Simulation summary

[DD-r2SCANH with spin-orbit coupling] Rb2SrHfO4 in P2/c: excess of the least direct gap over the band gap by DD-r2SCANH = 0.08 eV
[DD-r2SCANH with spin-orbit coupling] N-phase NaNbO3: excess of the least direct gap over the band gap by DD-r2SCANH = 0.00 eV
[DD-r2SCANH with spin-orbit coupling] trigonal As4Mg5Zn in No. 156: excess of the least direct gap over the band gap by DD-r2SCANH = 0.27 eV
[DD-r2SCANH with spin-orbit coupling] KAuSe in Cmcm: excess of the least direct gap over the band gap by DD-r2SCANH = 0.34 eV
[DD-r2SCANH with spin-orbit coupling] trigonal P2Pd3S8 in No. 164: excess of the least direct gap over the band gap by DD-r2SCANH = 0.22 eV
[DD-r2SCANH] trigonal BeMgO2 in No. 152: excess of the least direct gap over the band gap by DD-r2SCANH = 0.00 eV
[DD-r2SCANH with spin-orbit coupling] orthorhombic BaF2: excess of the least direct gap over the band gap by DD-r2SCANH = 0.00 eV
[DD-r2SCANH with spin-orbit coupling] inverse spinel Cd2SnO4 in Imma: excess of the least direct gap over the band gap by DD-r2SCANH = 0.03 eV
[DD-r2SCANH with spin-orbit coupling] tetragonal AgBiOS in No. 129: excess of the least direct gap over the band gap by DD-r2SCANH = 0.34 eV
[DD-r2SCANH with spin-orbit coupling] monoclinic GaRbS2 in No. 15: excess of the least direct gap over the band gap by DD-r2SCANH = 0.05 eV
[DD-r2SCANH with spin-orbit coupling] monoclinic Na2O4TiZn in No. 5: excess of the least direct gap over the band gap by DD-r2SCANH = 0.22 eV
[DD-r2SCANH with spin-orbit coupling] orthorhombic CsCuSe in No. 63: excess of the least direct gap over the band gap by DD-r2SCANH = 0.27 eV
[DD-r2SCANH] orthorhombic Li2O3Si in No. 36: excess of the least direct gap over the band gap by DD-r2SCANH = 0.34 eV
[DD-r2SCANH with spin-orbit coupling] cubic Cl6LiScTl2 in No. 225: excess of the least direct gap over the band gap by DD-r2SCANH = 0.00 eV
[DD-r2SCANH with spin-orbit coupling] trigonal CdI3Li in No. 164: excess of the least direct gap over the band gap by DD-r2SCANH = 0.21 eV
[DD-r2SCANH with spin-orbit coupling] rhombohedral B2CaO6Sn in No. 167: excess of the least direct gap over the band gap by DD-r2SCANH = 0.36 eV